Simulation summary

formula; system; theory; remark; result
amorphous TiO2 with 4.1 OH per nm²; "reaction O-[C4H12NSi]* + TiCl4 → O-TiCl3* + [C4H12NSi]Cl* at a full inhibitor layer of bis(dimethylamino)dimethylsilane (bound by SiMe2(NMe2)2 + H* → SiC4H12N* + C2H7N; 2.0 per nm²), less one molecule per cell,, 1.46 nm² cell, gas at 10 Pa"; transition-state theory on rev-vdW-DF2//r²SCAN+rVV10; "not checked against measurements; one patch of a glass that a learned potential made; with estimated vibrations"; log10 of the rate constant of the reaction from the adsorbed state in s⁻¹ (250 °C) 3.1
aqueous cleavage of the Si-B bond of Si(OH)3-BH3⁻ (a cluster model of boron-doped silicon) by OH⁻; dissociative route in 1 M etchant with 3 extra explicit solvent waters; ωB97M-V/SMD//B3LYP-D4; "this method missed its lab check; continuum solvation is poor at so high a charge"; "Gibbs energy barrier at 25 °C (largest rise from the reactants or any minimum reached first) 138.3 kJ/mol; log10 of the Eyring rate per bond in s⁻¹ (25 °C, 1 mol/L of etchant) -11.4; log10 of the second-order Eyring rate constant per bond in L mol⁻¹ s⁻¹ (25 °C, dilute limit) -11.4"
wurtzite AlN; Alᵢ defect, charge 0, spin 1/2, about Cs symmetry, nucleus: Al with 3 N at 1.85 to 2.00 Å and 6 Al at 2.30 to 2.57 Å, part of the defect, 2.3 Å from the atom with the most spin; HSE06; the isotropic part lacks core polarization; "principal ²⁷Al hyperfine value (smallest in size) 10.4 MHz; principal ²⁷Al hyperfine value (middle in size) -50.0 MHz; principal ²⁷Al hyperfine value (largest in size) -59.5 MHz"
polar orthorhombic (Pca21) HfO2 with Al on 6.25% of the cation sites, Ce on 3.12% of the cation sites and compensating vacancies on 1.56% of the O sites; stress-free, one quasi-random Hf29Al2CeO63 cell, lowest unconstrained path found for polarization reversal in 32 formula units; PBEsol; not checked against measurements; switching barrier 37.6 meV per formula unit